Computed values

Crystal, Case, Functional, Remark, Result
gas-phase reaction Nb(NtBu)(NEt2)3 + H2 → Nb(NtBu)H(NEt2)2 + HNEt2, -, transition-state theory on ωB97M(2)//PBE0-D3(BJ), not checked against measurements, "log10(k_obs/s⁻¹) under pseudo-first-order conditions, 100 Pa co-reactant, 200 °C -9.5; log10(k_obs/s⁻¹) under pseudo-first-order conditions, 100 Pa co-reactant, 300 °C -7.3; log10(k_obs/s⁻¹) under pseudo-first-order conditions, 100 Pa co-reactant, 400 °C -5.7"
gas-phase reaction Rh(acac)(chd) + H2 → RhH(chd) + Hacac, "acac: acetylacetonato, chd: 1,3-cyclohexadiene", transition-state theory on ωB97M-V//PBE0-D3(BJ), not checked against measurements; the saddle lies below the separated products; oxidative addition wasn't searched, "log10(k_obs/s⁻¹) under pseudo-first-order conditions, 100 Pa co-reactant, 200 °C -7.3; log10(k_obs/s⁻¹) under pseudo-first-order conditions, 100 Pa co-reactant, 300 °C -5.3; log10(k_obs/s⁻¹) under pseudo-first-order conditions, 100 Pa co-reactant, 400 °C -3.9"
gas-phase reaction Nb(OEt)5 + H2O → Nb(OH)(OEt)4 + EtOH, -, transition-state theory on PBE0-D3(BJ), not checked against measurements; the saddle lies below the separated products; the reactants first form a complex; the barrier from the reactants' complex may be much higher, "log10(k_obs/s⁻¹) under pseudo-first-order conditions, 100 Pa co-reactant, 200 °C 3.3; log10(k_obs/s⁻¹) under pseudo-first-order conditions, 100 Pa co-reactant, 300 °C 3.0; log10(k_obs/s⁻¹) under pseudo-first-order conditions, 100 Pa co-reactant, 400 °C 2.8"
gas-phase reaction GaMe2(OiPr) + H2O → GaMe(OH)(OiPr) + CH4, -, transition-state theory on r²SCAN-D4//PBE0-D3(BJ), not checked against measurements; the barrier from the reactants' complex may be much higher, "log10(k_obs/s⁻¹) under pseudo-first-order conditions, 100 Pa co-reactant, 200 °C -3.0; log10(k_obs/s⁻¹) under pseudo-first-order conditions, 100 Pa co-reactant, 300 °C -2.1; log10(k_obs/s⁻¹) under pseudo-first-order conditions, 100 Pa co-reactant, 400 °C -1.5"
the gas-phase reaction InI3 + H2O → InI2(OH) + HI, -, transition-state theory on ωB97M-V, not checked against measurements; the saddle lies below the separated products; the barrier from the reactants' complex may be much higher, "log10(k_obs/s⁻¹) under pseudo-first-order conditions, 100 Pa co-reactant, 200 °C -5.4; log10(k_obs/s⁻¹) under pseudo-first-order conditions, 100 Pa co-reactant, 300 °C -3.8; log10(k_obs/s⁻¹) under pseudo-first-order conditions, 100 Pa co-reactant, 400 °C -2.7"
gas-phase reaction TaBr5 + H2S → TaBr4(SH) + HBr, -, transition-state theory on CCSD(T)//PBE0-D3(BJ), not checked against measurements; the barrier from the reactants' complex may be much higher, "log10(k_obs/s⁻¹) under pseudo-first-order conditions, 100 Pa co-reactant, 200 °C -0.8; log10(k_obs/s⁻¹) under pseudo-first-order conditions, 100 Pa co-reactant, 300 °C -0.2; log10(k_obs/s⁻¹) under pseudo-first-order conditions, 100 Pa co-reactant, 400 °C 0.2"
gas-phase reaction Ge(dmamp)2 + HF → GeF(dmamp) + Hdmamp, dmamp: 1-dimethylamino-2-methyl-2-propoxo, transition-state theory on PBE0-D3(BJ), not checked against measurements; the reactants first form a complex; the barrier from the reactants' complex may be much higher, "log10(k_obs/s⁻¹) under pseudo-first-order conditions, 100 Pa co-reactant, 200 °C 2.6; log10(k_obs/s⁻¹) under pseudo-first-order conditions, 100 Pa co-reactant, 300 °C 2.6; log10(k_obs/s⁻¹) under pseudo-first-order conditions, 100 Pa co-reactant, 400 °C 2.5"
gas-phase reaction AlMe2(OiPr) + NH3 → AlMe2(NH2) + iPrOH, -, transition-state theory on PBE0-D3(BJ), not checked against measurements; the saddle lies below the separated products; the reactants first form a complex; the barrier from the reactants' complex may be much higher, "log10(k_obs/s⁻¹) under pseudo-first-order conditions, 100 Pa co-reactant, 200 °C 3.3; log10(k_obs/s⁻¹) under pseudo-first-order conditions, 100 Pa co-reactant, 300 °C 4.2; log10(k_obs/s⁻¹) under pseudo-first-order conditions, 100 Pa co-reactant, 400 °C 4.4"
gas-phase reaction MgH2 + NH3 → MgH(NH2) + H2, -, transition-state theory on ωB97M-V//PBE0-D3(BJ), not checked against measurements; the barrier from the reactants' complex may be much higher, "log10(k_obs/s⁻¹) under pseudo-first-order conditions, 100 Pa co-reactant, 200 °C 2.3; log10(k_obs/s⁻¹) under pseudo-first-order conditions, 100 Pa co-reactant, 300 °C 2.6; log10(k_obs/s⁻¹) under pseudo-first-order conditions, 100 Pa co-reactant, 400 °C 2.9"
the gas-phase reaction SnCp2 + H2O → SnCp(OH) + CpH, -, transition-state theory on ωB97M-V//PBE0-D3(BJ), not checked against measurements; the barrier from the reactants' complex may be much higher, "log10(k_obs/s⁻¹) under pseudo-first-order conditions, 100 Pa co-reactant, 200 °C -2.5; log10(k_obs/s⁻¹) under pseudo-first-order conditions, 100 Pa co-reactant, 300 °C -1.5; log10(k_obs/s⁻¹) under pseudo-first-order conditions, 100 Pa co-reactant, 400 °C -0.9"
gas-phase reaction ZrCp(NMe2)3 + HF → ZrCpF(NMe2)2 + HNMe2, -, transition-state theory on r²SCAN-D4//PBE0-D3(BJ), not checked against measurements; the reactants first form a complex; the barrier from the reactants' complex may be much higher; at the collision or kT/h limit, "log10(k_obs/s⁻¹) under pseudo-first-order conditions, 100 Pa co-reactant, 300 °C 6.9"
gas-phase reaction Ir(thd)(chd) + H2 → IrH(chd) + Hthd, "chd: 1,3-cyclohexadiene, thd: 2,2,6,6-tetramethyl-3,5-heptanedionato", transition-state theory on r²SCAN-D4//PBE0-D3(BJ), not checked against measurements; the saddle lies below the separated products; oxidative addition wasn't searched, "log10(k_obs/s⁻¹) under pseudo-first-order conditions, 100 Pa co-reactant, 200 °C -6.7; log10(k_obs/s⁻¹) under pseudo-first-order conditions, 100 Pa co-reactant, 300 °C -4.3; log10(k_obs/s⁻¹) under pseudo-first-order conditions, 100 Pa co-reactant, 400 °C -3.0"
gas-phase reaction Nb(NtBu)(NEt2)3 + SiH4 → Nb(NtBu)H(NEt2)2 + SiH3(NEt2), -, transition-state theory on ωB97M-V, not checked against measurements; a lower saddle may have been missed, "log10(k_obs/s⁻¹) under pseudo-first-order conditions, 100 Pa co-reactant, 200 °C -4.8; log10(k_obs/s⁻¹) under pseudo-first-order conditions, 100 Pa co-reactant, 300 °C -3.8; log10(k_obs/s⁻¹) under pseudo-first-order conditions, 100 Pa co-reactant, 400 °C -3.0"
gas-phase reaction Co(Me-amd)3 + H2O → Co(OH)(Me-amd)2 + HMe-amd, "Me-amd: N,N'-dimethylacetamidinato", transition-state theory on ωB97M-V//PBE0-D3(BJ), not checked against measurements; the saddle lies below the separated products; the products need a change of spin; the barrier from the reactants' complex may be much higher, "log10(k_obs/s⁻¹) under pseudo-first-order conditions, 100 Pa co-reactant, 200 °C -3.3; log10(k_obs/s⁻¹) under pseudo-first-order conditions, 100 Pa co-reactant, 300 °C -2.3; log10(k_obs/s⁻¹) under pseudo-first-order conditions, 100 Pa co-reactant, 400 °C -1.6"
gas-phase reaction InMe3 + H2O → InMe2(OH) + CH4, -, transition-state theory on r²SCAN-D4//PBE0-D3(BJ), not checked against measurements; the barrier from the reactants' complex may be much higher, "log10(k_obs/s⁻¹) under pseudo-first-order conditions, 100 Pa co-reactant, 200 °C 0.6; log10(k_obs/s⁻¹) under pseudo-first-order conditions, 100 Pa co-reactant, 300 °C 1.0; log10(k_obs/s⁻¹) under pseudo-first-order conditions, 100 Pa co-reactant, 400 °C 1.3"
gas-phase reaction Si(nPr)Cl3 + H2O → Si(nPr)Cl2(OH) + HCl, -, transition-state theory on ωB97M-V//PBE0-D3(BJ), not checked against measurements; the barrier from the reactants' complex may be much higher, "log10(k_obs/s⁻¹) under pseudo-first-order conditions, 100 Pa co-reactant, 200 °C -6.4; log10(k_obs/s⁻¹) under pseudo-first-order conditions, 100 Pa co-reactant, 300 °C -4.9; log10(k_obs/s⁻¹) under pseudo-first-order conditions, 100 Pa co-reactant, 400 °C -3.9"